Within PBEsol, sodium incorporated on the platinum sublattice in pyrite platinum dinitride (1 in every 8 substituted) is found to have a substitutional energy of 2.4 eV.

Within BEEF-vdW, the (100) surface of Hf2Nb3TiC6 (C2/m) (9.5 Å film) (remark: doubtful: it includes the strain energy of another functional's geometry) is found to have a surface formation energy of 3.5 J m⁻².

Zr substituting for Hf (13-fold site) in Hf3Pd4Ge2Si2 (C2/m) (1 in 9) was studied in SevenNet-0 (machine-learned potential), where its substitutional energy equals -0.2 eV.

Within TM, a neutral missing molybdenum atom in orthorhombic HfMoO4 (Cmmm) (periodic cell with 24 atoms) (remark: doubtful: the average over energy may be far from the value at the Fermi level itself, and can even change the other way) is found to have a spin polarization near the Fermi level of 62.70 %.

Within SevenNet-0 (machine-learned potential), the (101) surface of Ba3In2O4S2 (I4/mmm) (12.7 Å film) is found to have a surface formation energy of 0.6 J m⁻².

Within rVV10, phosphorus incorporated on the tellurium sublattice (site 4 of 4) in trigonal Hf4PtSe6Te4 (P3m1) (P doping level: 8.33%) is found to have a mean density of states in a window of roughly ±0.4 eV centred on EF of 0.234 states/eV per atom.

Titanium incorporated on the copper sublattice in chalcopyrite BCuS2 (1 in every 10 substituted) was studied in PBEsol+DMFT, where its maximum PM-phase persistent d-shell moment equals 2.474 Bohr magnetons and its maximum instantaneous local moment of a d shell equals 2.665 Bohr magnetons.

Within HSE06, silicon incorporated on the bismuth sublattice in monoclinic Bi2ClInS4 (C2/m) (1 in every 6 substituted) is found to have a computed maximum bandgap in the neighbourhood of the Fermi energy of 1.548 eV, a computed electronic gap between occupied and empty levels of 1.548 eV, a total magnetic moment per cell of 1 Bohr magnetons and a largest local magnetic moment (spin contribution) of 0.279 Bohr magnetons.